Calculated properties

formula, system, method, remark, "E_removal (easiest site found, any ligands from the surface) [eV]"
"palladium (111) surface, bare before adsorption, with 3.8 × 10¹⁴ O atoms/cm² adsorbed", "removal of one surface atom as PdO(g), 0.79 nm² cell", RPBE//r2SCAN+rVV10, not checked against measurements; an upper bound; its electronic state is in doubt; r2SCAN+rVV10's magnetism here may be an artefact, 4.26
"bare ZrN(100) following fluorine adsorption, 9.5 × 10¹⁴ cm⁻² F added", "removal of one surface atom as ZrF(g), 0.84 nm² cell", RPBE//r2SCAN+rVV10, "not checked against measurements; a rebuilt layer, which a real surface needn't reach; an upper bound; its electronic state is in doubt", 6.81
"initially bare cubic TaN(100) after substitution of 5.2 N per nm², each by 2 O", "removal of one surface atom as TaO2(g), 0.77 nm² cell", rev-vdW-DF2//r2SCAN+rVV10, "not checked against measurements; a rebuilt layer, which a real surface needn't reach; an upper bound; r2SCAN+rVV10's magnetism here may be an artefact; the slab may be too thin; the starting surface has a lower form", 9.06
"niobium (110) surface, bare before adsorption, with 26.1 × 10¹⁴ F atoms/cm² adsorbed", "removal of one surface atom as NbF4(g), 0.92 nm² cell", RPBE//r2SCAN+rVV10, "not checked against measurements; a rebuilt layer, which a real surface needn't reach; an upper bound", 1.24
"F-modified m-HfO2(001) with 7.6 nm⁻² bridge-bonded F, after 2:1 F-for-O substitution of 3.8 O nm⁻²", "removal of one surface atom as HfF4(g), 1.05 nm² cell", RPBE//r2SCAN+rVV10, not checked against measurements; an upper bound; the starting surface has a lower form, 1.66
"Ge(110), with one H on each top Ge atom, after replacing 8.8 H per nm² by Br", "removal of one surface atom as GeBr(g), 1.36 nm² cell", rev-vdW-DF2//r2SCAN+rVV10, "not checked against measurements; a rebuilt layer, which a real surface needn't reach; an upper bound", 3.23
monolayer MoS2 with 8.6 Cl per nm² adsorbed, "removal of one surface atom as MoCl5(g), 1.40 nm² cell", RPBE//r2SCAN+rVV10, "not checked against measurements; a rebuilt layer, which a real surface needn't reach; an upper bound", 0.17
"ruthenium (10-10) surface, bare before adsorption, with 1.1 × 10¹⁴ Br atoms/cm² adsorbed", "removal of one surface atom as Ru(g), 0.92 nm² cell", r2SCAN+rVV10, not checked against measurements; an upper bound; its electronic state is in doubt; r2SCAN+rVV10's magnetism here may be an artefact, 7.97
α-MoO3(010) (initially bare) at a coverage of 3.1 HCl/nm², "removal of one surface atom as H2O(g), 1.29 nm² cell", HSE06//r2SCAN+rVV10, "not checked against measurements; a rebuilt layer, which a real surface needn't reach; an upper bound; the slab may be too thin", 0.87
"iridium (100) surface, bare before adsorption, with 13.6 × 10¹⁴ Cl atoms/cm² adsorbed", "removal of one surface atom as IrCl(g), 1.18 nm² cell", rev-vdW-DF2//r2SCAN+rVV10, "not checked against measurements; a rebuilt layer, which a real surface needn't reach; an upper bound", 5.81
"aluminum (100) surface, bare before adsorption, with 6.3 × 10¹⁴ I atoms/cm² adsorbed", "removal of one surface atom as AlI(g), 1.27 nm² cell", r2SCAN+rVV10, "not checked against measurements; a rebuilt layer, which a real surface needn't reach; an upper bound", 2.61
"GaN(10-10), with one NH2 on each top Ga and one H on each top N, after adsorbing 6.1 HCl per nm²", "removal of one surface atom as NH3(g), 0.99 nm² cell", HSE06//r2SCAN+rVV10, not checked against measurements; an upper bound, 0.41